With SevenNet-0 (machine-learned potential), we obtain for HgPbSSe in Pmm2 an average volume per atom of 33.0 Å³ per atom.
With SevenNet-0 (machine-learned potential), we obtain for Sr2SnPbO6 in Pmm2 an average volume per atom of 15.0 Å³ per atom.